First-principles data

[rev-vdW-DF2] hydroxylated (101) face of α-cristobalite SiO2 with 4.9 OH nm⁻² present as single silanols, band of the C-C stretch of CH bonded to two C and Hf (mixed with the bend of CH bonded to two C and Hf; the 2nd highest in wavenumber of 3 such; 6 modes per cell) at the reacting site after the step O-H* + Hf(MeCp)2Me(OMe) → O-Hf(MeCp)2Me* + MeOH, simulation cell of 1.6 nm² (remark: not checked against measurements; the product may have lower forms): infrared intensity (per cell, field normal to the surface) = 1.8 km/mol
[rev-vdW-DF2] clean Si(111) 2×2 adatom reconstruction, band of the Si-B stretch of BH3 bonded to Si (one mode per cell) at the reacting site after the step B2H6(g) → BH3* + BH3(g) (at an adatom and the nearest rest atom (bare Si and bare Si)), simulation cell of 1.5 nm² (remark: not checked against measurements; the product may have lower forms): infrared intensity (per cell, field normal to the surface) = 2.3 km/mol